Compound, Symmetry, Functional, Remark, Excess enthalpy over a mechanical mixture of Pnma SrCaSn and Pnma SrCaGe [meV per atom]
Sr₂Ca₂SnGe, "Pmn2₁, no. 31", PBE, doubtful: it includes the strain energy of another functional's geometry, 8.355
Sr₄Ca₄SnGe₃, "Pm, no. 6", HSE06, doubtful: it includes the strain energy of another functional's geometry, 6.253